Simulation summary

Compound, Symmetry, Theory, Hole effective mass (harmonic mean over directions) [m_0]
TiGeO4, Pmmm, GLLB-SC, 2.563